First-principles data

Calculations on MgMnInO4 (magnesium manganese indium oxide) (P4122, tetragonal) with r2SCAN+U shifted to the HSE06 gap yield a calculated E_onset − Eg of 0.25 eV, a direct absorption edge (α = 10 μm⁻¹) of 4.57 eV, a direct optical absorption coefficient α at λ = 589 nm of 0.00 per μm and an ideal solar conversion efficiency of a 0.5 micron thick PV cell without phonon-assisted absorption of 5.3 %.

With DFT-r2SCAN, we obtain for beta-IrSn4 a maximum ρλ over the transport axes of 28.2 ×10⁻¹⁶ Ω m².